SiO2/Si(111), Si atom (bonded to 1 H at 1.50 Å and 4 O at 1.65 to 1.78 Å; bonded to the added H; 5.1 Å into the amorphous SiO2 from the interface) at interstitial H (charge -1; 6.0 Å into the amorphous SiO2 from the interface) in a stack
functional: HSE06 ΔSCF
remark: atoms' shifts narrowly missed their lab check; one small model of the interface; the frozen core made Si's shifts 12% too large in test molecules; includes this model's interface dipole
Si 2p binding energy shift with respect to the average in the interior of defect-free silicon: 1.80 eV